| Compound | Case | Method | Remark | Result |
|---|---|---|---|---|
| amorphous In-Ga-Zn-O (In:Ga:Zn = 1:3:2) | Ga atom (bonded to 4 O at 1.79 to 1.86 Å) (the lower in coupling of 2 such), defect-free, quenched sample 1 | HSE06 on r2SCAN geometries | such values missed their lab check; a learned potential made the glass | C_Q(⁷¹Ga) -18.7 MHz |
| amorphous In-Ga-Zn-O (In:Ga:Zn = 2:1:1) | Ga atom (bonded to 4 O at 1.78 to 1.88 Å), defect-free, quenched sample 5 | r²SCAN | such values missed their lab check; a learned potential made the glass | C_Q(⁷¹Ga) -18.2 MHz; quadrupole asymmetry parameter η 0.88 |
| amorphous InGaZnO4 of low density (4.75 g/cm³) | Ga atom (bonded to 4 O at 1.77 to 2.00 Å), defect-free, quenched sample 3 | r²SCAN | such values missed their lab check; a learned potential made the glass | C_Q(⁷¹Ga) 28.1 MHz; quadrupole asymmetry parameter η 0.83 |
| amorphous In-Ga-Zn-O (In:Ga:Zn = 1:4:1) | Ga atom (bonded to 6 O; to 5 O without the defect; 3.87 Å from the defect) at an O vacancy holding one H (charge -1; as H on metal; the missing O was bonded to 1 In and 2 Ga; nearest metals Ga at 1.7 Å, In at 1.8 Å, Ga at 2.3 Å, Ga at 3.2 Å and Ga at 3.3 Å) | HSE06 on r2SCAN geometries | such values missed their lab check; a learned potential made the glass; metals trap two of the electrons, and in HSE06 such forms are almost never as stable as charge +1; the sign means little, as η is near 1 | C_Q(⁷¹Ga) -13.4 MHz |
| amorphous In-Ga-Zn oxide (In:Ga:Zn = 3:1:2) | Ga atom (bonded to 4 O at 1.84 to 1.88 Å) (the higher in coupling of 2 such), defect-free, quenched sample 4 | r2SCAN with semicore states | such values missed their lab check; a learned potential made the glass | C_Q(⁷¹Ga) 11.1 MHz |
| amorphous Ga-Zn oxide (Ga:Zn = 1:2) | Ga atom (bonded to 4 O; 3.91 Å from the defect) at an O vacancy (charge 0; the missing O was bonded to 4 Zn; nearest metals Zn at 1.5 Å, Zn at 1.5 Å, Zn at 1.8 Å, Ga at 2.9 Å and Zn at 3.0 Å) | r²SCAN | such values missed their lab check; a learned potential made the glass; the sign means little, as η is near 1 | C_Q(⁷¹Ga) 9.4 MHz; quadrupole asymmetry parameter η 0.90 |
| amorphous In-Ga-O with In:Ga = 3:1 | Ga atom (neighbours O at 1.79, 1.86 and 1.87 Å; H at 1.61 Å; nearest metal In at 2.99 Å; 1.61 Å from the defect) at an O vacancy holding two H (charge +2; as one H on metal and a hydroxyl; the missing O was bonded to 1 In and 2 Ga; nearest metals In at 1.8 Å, Ga at 1.8 Å, Ga at 2.7 Å, Ga at 2.9 Å and Ga at 3.5 Å) | r²SCAN | such values missed their lab check; a learned potential made the glass | C_Q(⁷¹Ga) -15.7 MHz; quadrupole asymmetry parameter η 0.50 |
| amorphous In-Ga-Zn oxide (In:Ga:Zn = 1:1:2) | Ga atom (bonded to 4 O at 1.78 to 1.95 Å), defect-free, quenched sample 6 | r2SCAN with semicore states | such values missed their lab check; a learned potential made the glass | C_Q(⁷¹Ga) 26.3 MHz |
| amorphous In-Ga-Zn-O (In:Ga:Zn = 4:2:3) | Ga atom (bonded to 5 O; 3.73 Å from the defect) at an O vacancy holding one H (charge +1; as H on metal; the missing O was bonded to 3 In; nearest metals In at 2.1 Å, In at 2.2 Å, In at 2.4 Å, In at 3.1 Å and In at 3.2 Å) | r²SCAN | such values missed their lab check; a learned potential made the glass | C_Q(⁷¹Ga) -12.2 MHz; quadrupole asymmetry parameter η 0.88 |
| amorphous Ga2O3 (a-Ga2O3) | Ga atom (bonded to 6 O; to 5 O without the defect; 3.50 Å from the defect) at interstitial H (charge -1; as a hydroxyl; nearest metals Ga at 2.4 Å, Ga at 2.4 Å, Ga at 2.8 Å, Ga at 3.2 Å and Ga at 3.4 Å) | HSE06 on r2SCAN geometries | such values missed their lab check; a learned potential made the glass; metals trap two of the electrons, and in HSE06 such forms are almost never as stable as charge +1; includes a lasting rearrangement of the glass | C_Q(⁷¹Ga) 17.4 MHz |
| amorphous In-Ga-Zn-O (In:Ga:Zn = 2:3:1) | Ga atom (with a share of the trapped electrons; neighbours O at 1.89, 1.90 and 1.93 Å; nearest metal In at 2.60 Å; 2.55 Å from the defect) at interstitial H (charge -1; as a hydroxyl; nearest metals Ga at 2.5 Å, In at 2.5 Å, Ga at 2.6 Å, Ga at 3.0 Å and Ga at 3.0 Å) | r²SCAN | such values missed their lab check; a learned potential made the glass; it may ionize in a larger cell; metals trap two of the electrons, and in HSE06 such forms are almost never as stable as charge +1 | C_Q(⁷¹Ga) 27.6 MHz; quadrupole asymmetry parameter η 0.09 |
| amorphous In-Ga-O with In:Ga = 1:1 | Ga atom (bonded to 4 O; 3.56 Å from the defect) at interstitial H (charge +1; as a hydroxyl; nearest metals In at 2.7 Å, In at 2.7 Å, In at 2.7 Å, Ga at 3.0 Å and In at 3.3 Å) | LAK on r2SCAN geometries | such values missed their lab check; a learned potential made the glass; the sign means little, as η is near 1 | C_Q(⁷¹Ga) -22.4 MHz |
| amorphous In-Ga-O with In:Ga = 1:5 | Ga atom (bonded to 4 O at 1.82 to 1.87 Å) (the higher in coupling of 2 such), defect-free, quenched sample 2 | HSE06 on r2SCAN geometries | such values missed their lab check; a learned potential made the glass | C_Q(⁷¹Ga) 21.9 MHz |
| amorphous In-Ga-Zn oxide (In:Ga:Zn = 2:1:2) | Ga atom (bonded to 5 O; 3.36 Å from the defect) at an O vacancy (charge 0; the missing O was bonded to 2 In and 2 Zn; nearest metals Zn at 1.6 Å, Zn at 1.7 Å, In at 1.9 Å, In at 2.6 Å and Ga at 3.4 Å) | r²SCAN | such values missed their lab check; a learned potential made the glass | C_Q(⁷¹Ga) -13.0 MHz; quadrupole asymmetry parameter η 0.66 |
| amorphous Ga-Zn-O with Ga:Zn = 1:1 | Ga atom (bonded to 4 O at 1.77 to 1.90 Å), defect-free, quenched sample 2 | r²SCAN | such values missed their lab check; a learned potential made the glass | C_Q(⁷¹Ga) -16.7 MHz; quadrupole asymmetry parameter η 0.32 |
| amorphous In-Ga-O with In:Ga = 1:2 | Ga atom (bonded to 4 O; to 5 O without the defect; 3.95 Å from the defect) at an O vacancy holding one H (charge -1; as H on metal; the missing O was bonded to 2 In and 2 Ga; nearest metals Ga at 1.9 Å, Ga at 2.4 Å, In at 2.5 Å, In at 2.6 Å and In at 2.7 Å) | r²SCAN | such values missed their lab check; a learned potential made the glass; metals trap two of the electrons, and in HSE06 such forms are almost never as stable as charge +1 | C_Q(⁷¹Ga) -25.6 MHz; quadrupole asymmetry parameter η 0.20 |
| amorphous Ga-Zn-O with Ga:Zn = 5:1 | Ga atom (bonded to 4 O; 3.33 Å from the defect) at an O vacancy (charge +2; the missing O was bonded to 3 Ga and 1 Zn; nearest metals Ga at 2.1 Å, Ga at 2.3 Å, Ga at 2.8 Å, Zn at 2.9 Å and Ga at 3.1 Å) | r²SCAN | such values missed their lab check; a learned potential made the glass; includes a lasting rearrangement of the glass | C_Q(⁷¹Ga) -13.0 MHz; quadrupole asymmetry parameter η 0.75 |
| amorphous Ga-Zn-O with Ga:Zn = 2:1 | Ga atom (neighbours O at 1.81, 1.86, 1.91 and 1.92 Å; nearest metal Ga at 2.78 Å; 2.18 Å from the defect) at an O vacancy (charge +2; the missing O was bonded to 3 Ga; nearest metals Ga at 2.2 Å, Ga at 2.2 Å, Ga at 2.8 Å, Ga at 3.3 Å and Zn at 3.4 Å) | LAK on r2SCAN geometries | such values missed their lab check; a learned potential made the glass; includes a lasting rearrangement of the glass | C_Q(⁷¹Ga) 38.2 MHz; quadrupole asymmetry parameter η 0.47 |
| amorphous In-Ga-Zn-O (In:Ga:Zn = 1:3:6) | Ga atom (bonded to 4 O; 3.64 Å from the defect) at an O vacancy holding two H (charge 0; as two H on metals; the missing O was bonded to 1 Ga and 3 Zn; nearest metals Zn at 2.0 Å, Zn at 2.1 Å, Ga at 2.6 Å, Zn at 2.8 Å and Zn at 3.3 Å) | HSE06 on r2SCAN geometries | such values missed their lab check; a learned potential made the glass | C_Q(⁷¹Ga) -24.5 MHz |
| amorphous In-Ga-Zn-O (In:Ga:Zn = 1:2:1) | Ga atom (bonded to 4 O; 2.86 Å from the defect) at interstitial H (charge -1; as a hydroxyl; nearest metals In at 2.6 Å, Ga at 2.6 Å, In at 2.6 Å, Ga at 2.9 Å and Ga at 3.3 Å) | LAK on r2SCAN geometries | such values missed their lab check; a learned potential made the glass; metals trap two of the electrons, and in HSE06 such forms are almost never as stable as charge +1; includes a lasting rearrangement of the glass | C_Q(⁷¹Ga) 8.2 MHz |
| amorphous In-Ga-O with In:Ga = 2:1 | Ga atom (bonded to 5 O; 3.83 Å from the defect) at an O vacancy holding two H (charge +2; as one H on metal and a hydroxyl; the missing O was bonded to 4 In; nearest metals In at 2.1 Å, In at 2.2 Å, In at 2.3 Å, In at 2.6 Å and In at 3.6 Å) | LAK on r2SCAN geometries | such values missed their lab check; a learned potential made the glass; the sign means little, as η is near 1 | C_Q(⁷¹Ga) 6.4 MHz |